Computed values

1. SiMe3(NMe2) adsorbed on β-Si3N4(0001) with 6.0 NH2 and 6.0 NH per nm², coverage 0.67 per nm², intact: ωB97M-V//r2SCAN+rVV10 (remark: not checked against measurements) E_ads (negative for stable adsorption) -0.57 eV
2. SiF4 adsorbed at the fluorinated (0001) face of α-Al2O3, 15.3 bridging F per square nanometre, coverage 0.73 × 10¹⁴ cm⁻², molecular state: ωB97M-V//r2SCAN+rVV10 (remark: not checked against measurements) E_ads (negative for stable adsorption) -0.24 eV
3. hexafluorobutadiene adsorbed on fluorinated monoclinic HfO2(-111), with 18.3 F per nm², coverage 0.76 × 10¹⁴ cm⁻², molecular state: RPBE-D3//r2SCAN+rVV10 (remark: not checked against measurements; the surface is metastable, as it has a lower form) E_ads (negative for stable adsorption) -0.20 eV
4. HCN adsorbed on the Rh (211) facet: RPBE//rev-vdW-DF2 (remark: the same calculation in rev-vdW-DF2 missed its lab check) adsorption energy (negative values indicate binding) -1.31 eV, energy of formation from CH4(g), NH3(g) and H2(g) 1.89 eV
5. Si(100)-(2×1) with one H on each dimer atom and adsorbed SiCl4, coverage 0.85 × 10¹⁴ cm⁻², molecular state: RPA+rSE@PBEsol//r2SCAN+rVV10 (remark: not checked against measurements) E_ads (negative for stable adsorption) -0.32 eV
6. Ir(Me-amd)(CO)2 adsorbed on Si-terminated IrSi(011) (axes b < a < c), Me-amd: N,N'-dimethylacetamidinate: RPBE//rev-vdW-DF2 (remark: the same calculation in rev-vdW-DF2 missed its lab check) adsorption energy (negative values indicate binding) -1.42 eV, formation energy relative to Ir(s), CH4(g), NH3(g), H2O(g) and H2(g) 8.27 eV
7. H2O2 adsorbed on α-cristobalite SiO2(101) with 2.4 × 10¹⁴ OSiMe3 and 2.4 × 10¹⁴ OH per cm², coverage 0.61 × 10¹⁴ cm⁻², molecular state: RPBE-D3//r2SCAN+rVV10 (remark: not checked against measurements; one of several forms of this termination; at best metastable, as a reacted form is lower in r2SCAN+rVV10) E_ads (negative for stable adsorption) -0.61 eV
8. BuOH adsorbed on Si0.5Ge0.5(100)-(2×1), with one H on each dimer atom, coverage 0.82 × 10¹⁴ cm⁻², molecular state: HSE06-D3//r2SCAN+rVV10 (remark: not checked against measurements; one random arrangement of the alloy) E_ads (negative for stable adsorption) -0.47 eV
9. AlCl3 adsorbed on the Ru (0001) facet: optB88-vdW//rev-vdW-DF2 (remark: the same calculation in rev-vdW-DF2 missed its lab check; some starts fell apart, so it may be short-lived) adsorption energy (negative values indicate binding) -2.30 eV, formation energy referenced to solid Al and gas-phase HCl and H2 -5.59 eV
10. BuOH adsorbed on hydroxylated monoclinic ZrO2(-111), with 4.5 bridging OH per nm², coverage 0.75 × 10¹⁴ cm⁻², molecular state: HSE06-D3//r2SCAN+rVV10 (remark: not checked against measurements; a bond of the surface opens) E_ads (negative for stable adsorption) -1.61 eV
11. N2H4 adsorbed on TiN(111), with a full layer of O in the places of the next N, coverage 1.08 per nm², intact: vdW-DF2 (remark: not checked against measurements; the slab relaxes otherwise than in r2SCAN+rVV10; an idealized termination) E_ads (negative for stable adsorption) -1.28 eV
12. atomic F adsorbed on bare anatase TiO2(101), coverage 0.86 per nm²: r2SCAN+rVV10 (remark: not checked against measurements) E_ads (negative for stable adsorption) -1.91 eV, E(adsorbate/surface) − E(surface) − ½E(F2) -1.04 eV
13. NH3 adsorbed on hydroxylated MgO(111), with 13.1 bridging OH per nm², coverage 1.09 × 10¹⁴ cm⁻², molecular state: rev-vdW-DF2//r2SCAN+rVV10 (remark: not checked against measurements) E_ads (negative for stable adsorption) -0.23 eV
14. H2S adsorbed on bare NiSi(010), in the setting Pnma, whose b is the shortest axis, coverage 0.89 per nm², intact: vdW-DF2 (remark: not checked against measurements; the thin slab distorts; the surface is metastable, as it has a lower form; at best metastable, as a reacted form is lower in r2SCAN+rVV10; a bond of the surface opens) E_ads (negative for stable adsorption) -0.12 eV
15. Si2H6 adsorbed on bare Ge(100), with buckled dimers (p(2×2)), coverage 0.78 per nm², intact: HSE06-D3//r2SCAN+rVV10 (remark: the same calculation in r2SCAN+rVV10 missed its lab check; at best metastable, as a reacted form is lower in r2SCAN+rVV10) E_ads (negative for stable adsorption) -0.74 eV